Calculated properties

Ge–Si oxidation by H2O2(aq) in SiGe modeled as the Ge(OH)2F-SiH3 cluster, extra explicit H2O: 3, etchant: 1 mol/L, reaction type: multistep oxidation | ωB97M-V/C-PCM//B3LYP-D4 (remark: this method missed its lab check; ωB97M-V's barriers for Ge and SiGe are far above those from measured etch rates) | Gibbs energy barrier at 25 °C (largest rise from the reactants or any minimum reached first): 97.0 kJ/mol | log10 of the Eyring rate per bond in s⁻¹ (25 °C, 1 mol/L of etchant): -4.2
fluorine-passivated wurtzite ZnO(10-10) with 11.9 fluorine atoms per nm², reaction Zn* + 2 F* + CO(g) → Zn vacancy + ZnF2(CO)(g) at a top Zn atom (originally bonded to 4 F and 1 O), 1.34 nm^2 surface supercell | RPBE//r²SCAN+rVV10 (remark: not checked against measurements; the surface is metastable, as it has a lower form) | overall reaction energy per atom removed: 1.32 eV
a free-standing (001) film of 10 cation layers cut from rutile (P42/mnm) TiO2, in-plane lattice relaxed, with areas as cut, bare | LDA on r²SCAN+rVV10 geometries (remark: not checked against measurements; these methods wrongly put other TiO2 phases below rutile) | energy relative to the bulk rutile (P42/mnm) phase: 411.1 meV per cation
amorphous InGaZnO_x (In/Ga/Zn molar ratio 5/1/6), O atom (bonded to 3 In and 1 Zn at 1.99 to 2.31 Å), pristine, quenched model 2 | DFT (r2SCAN) (remark: such values missed their lab check; a learned potential made the glass) | quadrupole coupling C_Q of ¹⁷O: -2.42 MHz | field-gradient asymmetry η: 0.20
oxygen vacancy in amorphous In–Ga–Zn–O (In:Ga:Zn = 1:3:2), averaged across samples, EF at the CBM, relative to half the O2 energy | DD-PBE0 (remark: a learned potential made the glass; not checked against measurements) | formation energy at the most stable site (charge +2): 3.77 eV | formation energy at the most stable site (charge 0): 2.64 eV
gaseous SF5, name: sulfur pentafluoride | PBE0-D3(BJ)//ωB97X-D3(BJ) | adiabatic ionization energy: 9.74 eV
a-InGaO (In:Ga = 1:1), O atom (bonded to 1 In and 2 Ga; 3.25 Å from the defect) at interstitial H (charge +1; as a hydroxyl; nearest metals In at 2.6 Å, In at 2.7 Å, Ga at 2.8 Å, In at 2.8 Å and Ga at 2.9 Å) | DFT (r2SCAN) (remark: not checked against measurements; a learned potential made the glass; without the cell's charged background, about 0.2 eV higher per unit of positive charge; with the core hole its sign may differ) | initial-state O 1s binding-energy shift (relative to its element's mean in the defect-free film): -0.05 eV | initial-state O 1s binding-energy shift (relative to the same atom without the defect): 0.03 eV
gaseous CuF(dmap)⁺, triplet, cation of: (1-dimethylamino-2-propoxo)fluorocopper | ωB97M-V//ωB97X-D3(BJ) (remark: the singlet is spin-contaminated, so the true gap is probably about twice this; a ground state's spin is unsure; the ion is at best metastable) | electronic energy of the singlet relative to the triplet: 0.05 eV
a-SiOₓ (x = 1.75, Si40O70 model), reaction Si-O + H2O → Si-OH + H-O of one molecule with one Si-O bond, in the final state, for one site chosen for a low-lying TS (bond length 1.63 Å, attacked Si neighbors: 4 O, leaving O neighbors: 2 Si, Si–O–Si angle: 137°) | r²SCAN+rVV10 (remark: the glass is a bond-switching model) | distance from the attacked Si to the leaving O: 2.68 Å | distance from the attacked Si to the molecule's O: 1.61 Å | distance from the molecule's O to the transferred H: 3.24 Å | distance from the leaving O to the transferred H: 0.97 Å
a-InZnO (In:Zn = 1:1), O atom (bonded to 2 In and 2 Zn at 2.02 to 2.20 Å) (the higher in coupling of 2 such), pristine, quenched model 1 | HSE06 on r²SCAN geometries (remark: such values missed their lab check; a learned potential made the glass) | quadrupole coupling C_Q of ¹⁷O: -2.30 MHz
dititanium nitride (Ti2N) (P4_2/mnm), cobalt-for-titanium substitution | PBEsol on r²SCAN geometries (remark: not checked against measurements) | solution energy (against bulk Co and bulk Ti): 2.41 eV
magnesia (MgO), niobium-for-magnesium substitution, μi = μi(pure element) for every species | r²SCAN with HSE06 band edges (remark: not checked against measurements) | formation energy with Fermi level in mid gap: 2.56 eV | most stable charge with Fermi level in mid gap: 2 e
regular network Zn-O bond near the interface of a-InGaZn4O7 with an a-HfO2 overlayer, 1.9 Å into the amorphous InGaZn4O7 from interface 2, total charge 0, reaction: among the atoms of Zn-O + HF, a step that breaks Zn-O, Zn-F, O-Hf, Hf-O and O-H and forms Zn-F, O-Hf, O-H and Hf-O | HISS (remark: one path at one site in one model; may include a change elsewhere in the stack; not checked against measurements) | reaction energy (final less initial state): 0.41 eV
an O vacancy near the interface of amorphous Al2O3 on β-Ga2O3(-201), 1.0 Å into the amorphous Al2O3 from interface 2, total charge +1, reaction: H in the O vacancy → the vacancy + H on a nearby anion | DFT (r2SCAN) (remark: one path at one site in one model; not checked against measurements) | forward barrier: 3.01 eV | reverse barrier: 0.14 eV | reaction energy (final less initial state): 2.86 eV
2H-MoSe2 (P63/mmc), interstitial B | r²SCAN+rVV10 with HSE06 band edges (remark: a lower state may be missing; a charge may not be stable; such peaks were too low in GaN) | emission peak if radiative (hole capture at charge -1): 0.46 eV
2×1-reconstructed Si(100) slab with both atoms of every dimer singly H-terminated, O atom (in C4H9O; bonded to C, and to Si of the surface) of reacted butanal (turned into C4H9O (with H from the slab, on Si)), adsorbed at an areal density of 0.85/nm² | PBEsol ΔSCF on r²SCAN+rVV10 geometries (remark: other products may be lower) | core-level O 1s binding energy (from the vacuum level of the adsorbate-free surface, calibrated to one measured line): 536.24 eV
rock salt GaN with Mg on 8.33% of the cation sites and Si on 8.33% of the cation sites, stress-free, one quasi-random Ga40Mg4Si4N48 cell | DFT (r2SCAN) (remark: the same calculation in r2SCAN+rVV10 missed its lab check) | energy relative to the wurtzite phase: 817.1 meV per formula unit
hydroxylated alpha-Al2O3 (0001) surface with 15.3 bridging OH groups per square nanometre, reaction O-H* + BCl3 → O-BCl2* + HCl (first ligand exchange), periodic surface cell, 1.37 nm² | rev-vdW-DF2//r²SCAN+rVV10 (remark: not checked against measurements; other bonds change too) | reaction energy (from the separated reactants to the separated products): -0.69 eV | reaction energy (from the separated reactants to the adsorbed products, before desorption): -1.33 eV | desorption energy of the gaseous product: 0.64 eV
amorphous InGaZnO4 cooled from the melt at 270 K/ps, O atom (bonded to 2 Ga and 1 Zn; 2.85 Å from the defect) at an O vacancy (charge +2; the missing O was bonded to 1 Ga and 2 Zn; nearest metals Ga at 2.0 Å, Ga at 3.0 Å, Zn at 3.0 Å, Zn at 3.0 Å and Ga at 3.1 Å) | LAK on r²SCAN geometries (remark: such values missed their lab check; a learned potential made the glass; includes a lasting rearrangement of the glass) | quadrupole coupling C_Q of ¹⁷O: 4.70 MHz
aqueous reaction of HF2⁻ and NH4⁺ with SiF3-NHSiH3 (a model cluster for Si3N4) that breaks the Si–N bond, microsolvated by 3 additional H2O, c(preassociated etchant) = 1 mol/L, associative path | ωB97M-V/C-PCM//B3LYP-D4 (remark: this method missed its lab check; no saddle was found, so a constrained structure stands in for it) | Gibbs energy of the fourth transition state relative to the separated reactants (Si-N breaks, 25 °C): -46.5 kJ/mol
baddeleyite-type hafnium dioxide, tungsten-for-hafnium substitution, charge +1, spin 1/2, about C1 symmetry, nucleus: Hf with 7 O at 2.03 to 2.24 Å, 3.3 Å from the atom with the most spin | DD-PBE0 on HSE06 geometries | net spin on the atom (in its Voronoi cell): 0.001 electrons
H:Si0.5Ge0.5(100)-(2×1) with both atoms of every dimer singly H-terminated, F atom (in C2H2F3O2; bonded to C; one of 3 alike) of reacted CF3COOH (turned into C2H2F3O2 (with H from the slab, on Si)), adsorbed at an areal density of 0.82/nm² | PBEsol ΔSCF on r²SCAN+rVV10 geometries (remark: not checked against measurements; one random arrangement of the alloy; other products may be lower) | core-level F 1s binding-energy shift (relative to F bonded to C in gaseous CF3COOH): -1.64 eV
CH3CH2CH3 adsorbed on Si-terminated tetragonal MoSi2(112) | rev-vdW-DF2 (remark: this method missed its lab check) | adsorption energy (negative if bound): -0.32 eV | formation energy (against CH4(g) and H2(g)): 1.02 eV
gaseous VOF3, name: trifluorooxovanadium | binary-encounter-Bethe (BEB) theory on Hartree-Fock orbitals with an ωB97M-V threshold (remark: not checked against measurements; Hartree-Fock's electronic state may differ from DFT's) | total electron-impact ionization cross section at 200 eV: 6.22 Å² | total electron-impact ionization cross section at 500 eV: 4.22 Å² | total electron-impact ionization cross section at 1000 eV: 2.72 Å²